First-principles data

At the DFT (r2SCAN) level, Mg5HfIr6 (Cmmm) shows a reflectance (450 nm) of 50 %, a reflectance (550 nm) of 52 %, a reflectance (633 nm) of 52 % and a reflectance (650 nm) of 51 %. At the r2SCAN+rVV10 level, Ca6As2PN (P21/c) shows an energy above hull of 58 meV/atom, a cohesive energy of 4.06 eV/atom and a density of 2.93 g/cm³. At the DFT (r2SCAN) level, Y4Ni2Zn3 (P2/m) shows a mean Bader charge (Y) of 1.48 e, a mean Bader charge (Ni) of -1.25 e and a mean Bader charge (Zn) of -1.14 e. At the DFT (r2SCAN) level, SrLa5Au6 (Cmmm) shows a field gradient Vzz (Sr) of -0.70 ×10²¹ V/m², a field gradient's asymmetry (Sr) of 0.37, a quadrupole coupling size (Sr) of 5.14 MHz and a highest NQR line (Sr) of 0.847 MHz. According to r2SCAN+U, AlVF5 (Immm) has an electron effective mass of 8.20 m_e. At the r2SCAN + SOC level, Ca2Sn2S5 (Cmc21) shows a valence spin splitting of 4 meV, a conduction spin splitting of 7 meV and a conduction spin splitting coefficient α of 0.07 eV Å. According to r2SCAN+U, CaYFe2O6 (Pmn21) has a volume of 11.1 Å³/atom. According to DFT (r2SCAN), TiNbFeCo (F-43m) has a nearest neighbours (Nb–Fe) of 2.63 Å, a nearest neighbours (Ti–Co) of 2.63 Å and a nearest neighbours (Ti–Fe) of 2.63 Å.